{"formula": "clean Rh(111)", "case": "C atom (bonded to 3 H and C) of intact adsorbed acetic acid, coverage 1.01 per nm²", "xc": "r2SCAN ΔSCF on r2SCAN+rVV10 geometries", "remark": "not checked against measurements; the hole is probably overscreened in this small cell; a charge-transfer final state, so the main line may lie higher", "C 1s XPS chemical shift vs. C bonded to 3 H and C in AcOH vapor with the adsorbate-free substrate's work function added [eV]": -0.51, "C 1s final-state shift vs. C bonded to 3 H and one C in gas-phase AcOH after addition of the adsorbate-free substrate's work function [eV]": -1.66}